Calculated properties

InGaZnO4 (P2/m), Si on Ga's site, with its cations ordered, in its lowest form at each charge; r²SCAN (remark: not checked against measurements); lowest principal value of the elastic dipole (positive if it expands the crystal) (charge +1, Fermi level at the valence band top) -7.3 eV; middle principal value of the elastic dipole (positive if it expands the crystal) (charge +1, Fermi level at the valence band top) -3.7 eV; highest principal value of the elastic dipole (positive if it expands the crystal) (charge +1, Fermi level at the valence band top) 4.5 eV
α-cristobalite SiO2(101) surface with 4.9 single silanol groups per nm², reacted Sb(NMe2)3 (turned into C6H19N3Sb (with H from the slab, on O)), at a coverage of 0.61/nm²; r²SCAN on r²SCAN+rVV10 geometries (remark: other products may be lower); shift of the vacuum level by the adsorbate (relative to the adsorbate-free surface) -0.84 eV